Computed values

Sc4In3N7 in C2/m, no. 12, under uniaxial strain of +2% in the [010] direction; optB88-vdW; hole conductivity effective mass (directional harmonic mean): 0.455 m₀
La4N2Te3 in Pnnm, no. 58; PBE; hole conductivity effective mass (directional harmonic mean): 0.726 m₀; polycrystalline shear modulus in the Voigt-Reuss-Hill approximation: 25.93 GPa; VRH Young's modulus: 66.43 GPa
NaTlZn2F6 in Pmm2, no. 25, external pressure of 2.5 GPa; WC (remark: doubtful); hole conductivity effective mass (directional harmonic mean): 1.447 m₀
ordered Al1.5Ga0.5Se3 in R3, no. 146; WC; hole conductivity effective mass (directional harmonic mean): 0.491 m₀
ordered In0.5Ga0.5Se, sheet, +1.5% in-plane biaxial strain; r2SCAN; hole conductivity effective mass (directional harmonic mean): 2.550 m₀; E(ε) − E(0): 4.220 meV/atom; average in-plane stress σ_2D (+ tensile, − compressive): 1.267 N/m
Cs4CdAsP in R3m, no. 160; PBEsol; hole conductivity effective mass (directional harmonic mean): 1.132 m₀; polycrystalline shear modulus in the Voigt-Reuss-Hill approximation: 5.85 GPa; VRH Young's modulus: 15.30 GPa; elastic modulus C11: 22.51 GPa; elastic modulus C12: 9.29 GPa
KRbAu2O4 in Amm2, no. 38; PBEsol (remark: doubtful); hole conductivity effective mass (directional harmonic mean): 2.123 m₀
AlNbC2 in P63mc, no. 186; r2SCAN (remark: doubtful); hole conductivity effective mass (directional harmonic mean): 0.803 m₀
CsCdAs3O6 in R3, no. 146; mBJ (remark: doubtful); hole conductivity effective mass (directional harmonic mean): 1.221 m₀
Cd2Zn3SeTe4 in R3m, -2.4% uniaxial strain along [1-100]; LDA; hole conductivity effective mass (directional harmonic mean): 0.196 m₀
Li6SbBi in R-3m, +1% biaxial strain in the (0001) plane; r2SCAN; hole conductivity effective mass (directional harmonic mean): 0.252 m₀; E(ε) − E(0): 0.771 meV/atom; avg. in-plane stress (+ = tension): 0.955 GPa
Al5InN6 in P31m, no. 157; PBEsol; hole conductivity effective mass (directional harmonic mean): 0.674 m₀